α-cristobalite SiO₂(101) at 4.9 NH₂/nm², etch step (*O)3Si(NH2) + H2O(g) → (*O)2Si(NH2)(OH) + *OH (H2O breaking the Si-O back bond), supercell cross-section 1.63 nm² / HSE06-D3(BJ)//r2SCAN+rVV10 with a ωB97M-V cluster correction (remark: r2SCAN+rVV10 missed its lab check on barriers; the surface is metastable, as it has a lower form) / E_act (adsorbed reactants → TS): 1.79 eV / relative TS energy (separated reactants = 0): 1.31 eV / reverse activation energy: 1.33 eV
HBr adsorbate on a bare m-ZrO₂(001) slab, coverage 0.93 per nm², reacted: split into Br (on Zr) and H (on O), 1 Br-H bond opened / r2SCAN+rVV10 (remark: not checked against measurements; the surface is metastable, as it has a lower form) / adsorption energy of the reacted state relative to the gas-phase molecule (negative if exothermic): -2.96 eV
ReCl₅ + SiCl₃ → ReCl₄ + SiCl₄ (abstraction, gas phase) / ωB97X-D3(BJ) / entropy of reaction at 298 K and 1 bar: -4.3 J/(mol K) / ΔZPE of reaction: 0.6 kJ mol⁻¹
tetragonal molybdenum nitride Mo₂N in I4₁/amd, magnesium at the molybdenum position (Mg_Mo) / optB86b-vdW on r2SCAN geometries (remark: not checked against measurements; the host's order may not be its lowest; the perfect host can distort, which makes this less sure; may not be converged with the cell's size) / solution energy of Mg relative to bulk Mg and bulk Mo: -0.76 eV
single Y adatom on θ-TaN(0001) carrying a complete NH layer on the next N sites / transition-state theory on rev-vdW-DF2 (remark: the same calculation in r2SCAN+rVV10 missed its lab check on barriers; it has partly or wholly broken a bond of the surface; an idealized termination; the prefactor is assumed, and may be tenfold off) / k_hop per path along the easiest direction (T = 25 °C): 1.8e-11 s⁻¹ / k_hop per path along the easiest direction (T = 100 °C): 1.2e-06 s⁻¹ / k_hop per path along the easiest direction (T = 250 °C): 0.41 s⁻¹ / k_hop per path along the easiest direction (T = 400 °C): 520 s⁻¹
silicon vacancy (V_Si) near the interface of SiO₂ with (110)-oriented Si₀.₇₅Ge₀.₂₅ coherently strained to silicon, z = 6.7 Å into Si₀.₇₅Ge₀.₂₅, with z = 0 at interface 1, site surrounded by 2 Ge and 2 Si nearest neighbours / hybrid DFT (HSE06) (remark: one site in one model; this method missed its lab check) / defect level (-1/-2) above E_V of a-SiO₂: 4.64 eV / (-1/-2) charge transition level below the CBM of amorphous SiO₂: 2.83 eV
perovskite BaTiO₃ supercell of 8 formula units with 1 Ti replaced by Al and another 1 by Nb, most favorable arrangement found, cell and ions relaxed, space group Cm (No. 8), referred to pseudo-cubic axes a ≤ b ≤ c / DFT (LDA) (remark: the same calculation in r2SCAN+rVV10 missed its lab check; the cell is polar, so this may be a frozen ferroelectric's response) / soft phonon frequency for polarization along a: 124 cm-1 / soft-mode wavenumber along b: 122 cm-1 / c-axis soft-mode frequency: 122 cm-1 / Δε_soft/ε_ion along a: 0.15 / fractional soft-mode contribution to ε_ion along b: 0.26 / proportion of the ionic dielectric response along c arising from the soft phonon: 0.26
polar orthorhombic (Pca21) ZrO2 with Lu on 6.25% of the cation sites and compensating vacancies on 1.56% of the O sites, (111) film at +2% biaxial strain, one quasi-random Zr30Lu2O63 cell, uniform polarization reversal through the tetragonal structure / HSE06 on r2SCAN+rVV10 geometries (remark: the tetragonal structure is distorted) / theoretical E_g (at the transition state): 5.2 eV
rhombohedral zinc indium gallium oxide ZnInGaO₄ in R3m, iron at the zinc position (Fe_Zn), ordered model, q = +2, spin moment 4 μ_B, without phonon-carrier scattering, n_def = 1×10²⁰ cm⁻³ / r2SCAN + T-matrix and Boltzmann transport (remark: this method missed its lab check on dopants that give free carriers; the defect's scattering is probably a little low; leaves out scattering by the defect's spin or reorientation; the real, disordered material conducts heat much less well) / mean defect scattering rate of 0.5 THz phonons: 0.022 ns⁻¹ / mean defect scattering rate of 1.5 THz phonons: 2.8 ns⁻¹ / mean defect scattering rate of 2 THz phonons: 30 ns⁻¹
acetic acid adsorbed on bare ZrN(100), coverage 0.73 per nm², reacted: split into C2H3O2 (on Zr) and H (on Zr), 1 O-H bond opened / vdW-DF2 (remark: the same calculation in r2SCAN+rVV10 missed its lab check; other products may be lower) / adsorption energy of the reacted state relative to the gas-phase molecule (negative if exothermic): -3.50 eV
amorphous Si2N2O, reaction Si-O + CH3OH → Si-OCH3 + H-O of one molecule with one Si-O bond, at one 1.63 Å bond picked for a low transition state, with the attacked Si bonded to 3 O and 1 N, and the leaving O to 2 Si at an angle of 122° to the bond / PBE0-D3(BJ) on r2SCAN+rVV10 geometries (remark: the same calculation in r2SCAN+rVV10 missed its lab check on reaction energies; a learned potential made the glass; the attacked bond doesn't fully break) / product-state energy with the free molecule plus empty glass as the zero of energy (negative = more stable): -0.54 eV
the reaction HCOOH* → HCO* + OH* on Ru(0001) precovered with 3.1 Me-amd per nm², 1.59 nm² cell, Me-amd: N,N'-dimethylacetamidinate / RPBE//rev-vdW-DF2 (remark: the reactant is unbound in this method, so this means little) / activation energy (E_a) relative to the adsorbed reactant state: 1.18 eV
amorphous In-Ga-Zn oxide (In:Ga:Zn = 1:2:1), O atom (bonded to 2 In, 1 Ga and 1 Zn; 3.79 Å from the defect) at interstitial H (charge -1; as a hydroxyl; nearest metals In at 2.7 Å, In at 2.9 Å, Ga at 3.1 Å, Ga at 3.2 Å and In at 3.2 Å) / DFT (r2SCAN) (remark: not checked against measurements; a learned potential made the glass; metals trap two of the electrons, and in HSE06 such forms are almost never as stable as charge +1; includes a lasting rearrangement of the glass; without the cell's charged background, about 0.2 eV higher per unit of positive charge; with the core hole its sign may differ) / initial-state O 1s core-level shift (CLS) from the mean O binding energy in the defect-free film: -0.29 eV / initial-state oxygen 1s core-electron binding energy minus that of the same atom without the defect: -0.69 eV
Hf₀.₅Zr₀.₅O₂/SiO₂ (IL)/Si(001), O atom (bonded to 2 Si at 1.59 to 1.72 Å with an angle of 149°; 2.3 Å from the defect's centre; 1.4 Å into the amorphous SiO2 from the Si/SiO2 interface at the channel's lower face) at interstitial H (charge -1; 2.5 Å into the amorphous SiO2 from the SiO2/Hf0.5Zr0.5O2 interface nearest the channel's lower face) in a stack / PBEsol ΔSCF on HSE06 geometries (remark: atoms' shifts narrowly missed their lab check; one small model of the interface; atoms move off their sites) / O 1s binding energy shift with respect to the same atom without the defect: -1.71 eV / O 1s binding-energy shift excluding final-state screening, vs. the same atom with no defect: -1.21 eV / O 1s ΔBE, final-state part (with defect minus without, same atom): -0.50 eV
Si, selenium-tellurium pair (Se_Si–Te_Si), spin state with total moment 0 μB for defect charge +2 and 1 μB for defect charge +1 / DD-r2SCAN / (2+/1+) charge transition level above the VBM: 0.69 eV / (2+/1+) charge transition level below the CBM: 0.45 eV
hydroxylated (010) surface of β-Ga₂O₃ with OH densities of 5.8 nm⁻² (terminal) and 5.8 nm⁻² (bridging), Ga atom (in C2H6GaO3; bonded to O and C, and to 2 O of the surface) of the adsorbed product of the step O-GaMe2* + O3 → O-GaMe(OOOMe)* (earlier: GaMe3 binds at O-H and loses Me as CH4), surface concentration Γ = 0.73 nm⁻² / PBEsol ΔSCF on r2SCAN+rVV10 geometries (remark: its lab check passed, but had no case like this; its calibration, in a metal, may not carry over; the product may have lower forms) / E_B(Ga 2p3/2) (adsorbate-free surface E_vac = 0, calibrated to one experimental line): 1122.73 eV
gas-phase dissociation VH(vinyl)3 → VH(vinyl)2 + C2H3 / CCSD(T)//ωB97X-D3(BJ) (remark: not checked against measurements; some of this molecule's thresholds have a large triples correction) / BDE(0 K): 2.38 eV
amorphous In-Ga-Zn oxide (In:Ga:Zn = 5:1:3), Zn atom (bonded to 4 O and 1 H; to 4 O without the defect; 2.03 Å from the defect) at two interstitial H from a split H2 (charge 0; as one H on metal and a hydroxyl; the metals nearest to either H are Zn at 1.7 Å, Zn at 2.0 Å, In at 2.5 Å, In at 2.6 Å and In at 2.6 Å) / LAK on r2SCAN geometries (remark: such values missed their lab check; a learned potential made the glass) / C_Q(⁶⁷Zn): 14.7 MHz
H at the Σ5 (210)[001] symmetric tilt grain boundary in fcc Al, interstitial solute, areal density 1.12 nm⁻² / LAK + Landauer transport (remark: the same calculation in r2SCAN missed its lab check on pure metals' clean boundaries; may not be converged) / solute-induced increase in specific grain boundary resistance: 0.017 fΩ m² / specific resistance: 0.466 fΩ m² / mean electron reflection probability: 39.2 % / areal Landauer conductance: 0.8411 ×10¹⁵ S/m²
cubic gallium aluminum phosphide GaAl₃P₄ in P-43m, oxygen in an interstitial position (Oᵢ), atomically ordered alloy / DFT (r2SCAN) / d_min(O–Al), q = -2: 1.84 angstrom
hydroxylated (-111) face of monoclinic-phase HfO₂ with singly coordinated OH at 2.3 nm⁻² and bridging OH at 2.3 nm⁻², band of the bend of CH bonded to two C (mixed with the C-C stretch of CH bonded to two C; the 2nd highest in wavenumber of 9 such; one mode per cell) at the reacting site after the step OH* + aniline → NHPh* + H2O, supercell cross-section 1.3 nm² / rev-vdW-DF2 (remark: not checked against measurements; the product may have lower forms) / infrared band strength per cell for out-of-plane polarisation: 0.9 km/mol
the aqueous oxidation of the Si-Ge bond of Si(OH)3-Ge(SiH3)3 (a cluster model of SiGe) by H2O2, 3 further explicit waters, etchant at 1 mol/L, an alternative to the lowest path found, multistep oxidation / PBE0-D3(BJ)/SMD//B3LYP-D4 (remark: this method missed its lab check; ωB97M-V's barriers for Ge and SiGe are far above those from measured etch rates) / Gibbs free energy barrier at 25 °C (largest rise from the reactants or any preceding minimum): 84.3 kJ mol⁻¹
CH3 adsorbed on Mo(110) precovered with 8.0 O per nm², 1.12 nm² cell / rev-vdW-DF2 / Bader charge on the adsorbate (net): -0.38 e / adsorption-induced work function change: -0.22 eV / highest unscaled harmonic adsorbate frequency ω_max: 2974 cm-1
bare Ta(110), surface Ta atom (bonded to 10 Ta, and to 2 C and Mo of the adsorbate; 0.1 Å above the adsorbate-free surface's top heavy atom) beside the adsorbed product of the step Mo(CO)6 → Mo(CO)5* + CO*, coverage 0.81 per nm² / PBEsol ΔSCF on r2SCAN+rVV10 geometries (remark: its lab check passed, but had no case like this; the product may have lower forms) / Ta 4f7/2 core-level binding energy (CLBE, Fermi-level reference, aligned to one measured peak): 22.27 eV / Ta 4f7/2 BE shift from the substrate signal: 0.70 eV
BP (space group F-43m) doped with Se to 2.7×10²¹ cm⁻³ (6.25% substitution of P), regularly spaced neutral dopants, constrained to the pristine r2SCAN cell, no SO coupling / HSE06 on r2SCAN geometries (remark: this method missed its lab check) / Fermi level position above the VBM: 2.357 eV / optical effective mass of electrons m*_opt: 0.434 mₑ / unscreened plasma frequency: 2.92 eV
boron-containing Σ = 5 (001) twist boundary in face-centred cubic Ir, interstitial solute, areal density 2.71 nm⁻² / PBEsol + Landauer transport (remark: the same calculation in r2SCAN missed its lab check on pure metals' clean boundaries; may not be converged) / solute-induced increase in specific grain boundary resistance: 0.028 fΩ m² / specific resistance: 0.629 fΩ m² / mean electron reflection probability: 56.2 % / areal Landauer conductance: 0.8936 ×10¹⁵ S/m²
alpha-Al₂O₃, fluorine-zirconium pair (F_O–Zr_Al), charge +1, spin 1/2, about C1 symmetry, nucleus: Al with 6 O at 1.84 to 2.00 Å, 3.56 Å from the atom with the most spin / DD-PBE0 on HSE06 geometries / ²⁷Al C_Q: -5.25 MHz / Voronoi spin population of the atom: 0.004 electrons
hexagonal tantalum aluminum carbide Ta₂AlC in P6₃/mmc, silicon diffusion by exchange with a vacancy, Al-site substitutional–vacancy pair, vacancy also on the Al site / PBEsol on r2SCAN geometries (remark: not checked against measurements) / impurity–vacancy binding energy (positive if attractive): 0.18 eV
bilayer of boron phosphide on WSSe (S-W-Se from the bottom) in AbA Cb stacking, stacking sequence read from the bottom up, capital letters denote anions, lattice-matched by strain / rev-vdW-DF2 (remark: not checked against measurements) / valence band maximum with respect to the top-surface vacuum level: -5.012 eV / conduction band minimum relative to the top vacuum level: -4.442 eV
CuAu-I AlAs2Ga, Br incorporated on the As sublattice, alloy with an ordered atomic arrangement / DD-RSH-CAM (remark: a charge may not be stable) / 0–0 transition energy for hole capture starting from charge state +1: 1.51 eV / relaxation energy E_rel (hole capture, initial charge +1): 0.49 eV / average phonon energy for hole capture in charge state +1: 20 meV / lower bound on the electron–phonon coupling strength (Huang–Rhys S) for hole capture at defect charge +1: 24.4 / classical activation energy for non-radiative capture of a hole by the defect with charge +1: 0.54 eV / emission peak energy for radiative hole capture in charge state +1: 1.03 eV
zinc-blende SiGe in F-43m, Ni on Si's site, an ordered alloy, charge -1, spin 1/2, about Cs symmetry, nucleus: Si with 4 Ge at 2.40 to 2.43 Å, 3.96 Å from the atom with the most spin, mean of 2 alike / DD-PBE0 on HSE06 geometries (remark: not the lowest state that a search found; not HSE06's ground state; the isotropic part lacks core polarization) / A_iso(²⁹Si): 3.89 MHz / anisotropic HF interaction constant b for ²⁹Si (defined by A∥ = a + 2b): 0.53 MHz
bulk CdTe (F-43m) in which 1.56% of the cadmium sites are occupied by sodium (impurity density 2.3×10²⁰ cm⁻³), neutral dopants in a periodic supercell, lattice constants fixed at the undoped r2SCAN+rVV10 values, without SOC / LAK on r2SCAN geometries (remark: the same calculation in HSE06 missed its lab check) / theoretical band-gap change ΔE_g for jellium hole doping of the pure host to the same carrier concentration: 0.003 eV / absorption-edge blueshift for the pristine host with as many holes and a uniform compensating background: 0.167 eV / optical mass m_opt with the acceptors replaced by host atoms and jellium at the same hole count: 0.605 mₑ / bare plasma energy of the undoped host with the same number of holes in jellium: 0.717 eV